Calculated properties

formula; symmetry; case; functional; remark; result
Ni2AsBi; P-6m2; +1.5% biaxial strain in the (0001) plane; DFT-PBEsol; -; "density of states within about 0.2 eV of the Fermi level 0.647 states/eV per atom; mean Fermi velocity 5.347 10⁵ m/s; energy relative to the unstrained cell 2.494 meV/atom; mean in-plane stress, positive in tension 1.628 GPa"
rocksalt nickel oxide; -; at 10 gigapascals; DFT-PBE; doubtful; "density of states within about 0.2 eV of the Fermi level 0.908 states/eV per atom; mean Fermi velocity 4.206 10⁵ m/s"
PbSiGe2; P3m1, trigonal; at the lattice parameters of SnSiGe2; DFT-PBE; -; "density of states within about 0.2 eV of the Fermi level 0.206 states/eV per atom; mean Fermi velocity 4.134 10⁵ m/s"
Mn2OSe; C2; on the lattice of Cu2OSe; DFT (LDA); -; "density of states within about 0.2 eV of the Fermi level 1.065 states/eV per atom; mean Fermi velocity 1.969 10⁵ m/s; spin polarisation near the Fermi level -9.81 %; largest spin moment on one atom 2.150 μB"
Ge7C; P-43m, cubic; -; DFT-PBE; -; density of states within about 0.2 eV of the Fermi level 0.095 states/eV per atom
MnSiS3; -; sheet, on the lattice of ZnSiS3; DFT-PBE; -; "density of states within about 0.2 eV of the Fermi level 0.414 states/eV per atom; spin polarisation near the Fermi level -64.46 %; largest spin moment on one atom 2.771 μB"
Co2SiGe; P4/mmm, tetragonal; +1% strain applied along the [110] axis; DFT-PBEsol; -; "density of states within about 0.2 eV of the Fermi level 0.829 states/eV per atom; mean Fermi velocity 2.855 10⁵ m/s; spin polarisation near the Fermi level -50.47 %; largest spin moment on one atom 0.587 μB"
FeMn; P4/nmm, tetragonal; (001) biaxial strain, ε_∥ = +1.5%, ε_⊥ = 0; DFT-PBEsol; -; "density of states within about 0.2 eV of the Fermi level 1.348 states/eV per atom; mean Fermi velocity 1.875 10⁵ m/s; spin polarisation near the Fermi level 50.32 %; largest spin moment on one atom 2.246 μB; energy relative to the unstrained cell 7.594 meV/atom; mean in-plane stress, positive in tension 7.376 GPa"
Cu2Li; P-3m1, trigonal; at the lattice parameters of LiAg2; revPBE; -; "density of states within about 0.2 eV of the Fermi level 0.352 states/eV per atom; mean Fermi velocity 8.942 10⁵ m/s"
TiSiN; I41md, tetragonal; +0.8% isotropic strain within the (001) plane; DFT-r2SCAN; -; "density of states within about 0.2 eV of the Fermi level 0.257 states/eV per atom; spin polarisation near the Fermi level 31.96 %; largest spin moment on one atom 0.738 μB; energy relative to the unstrained cell 1.230 meV/atom; mean in-plane stress, positive in tension 2.244 GPa"
TiLi; P4/nmm; -; DFT-r2SCAN; -; density of states within about 0.2 eV of the Fermi level 0.805 states/eV per atom
Co2Hf; Fd-3m, cubic; -; AM05; -; "density of states within about 0.2 eV of the Fermi level 1.357 states/eV per atom; largest spin moment on one atom 0.000 μB"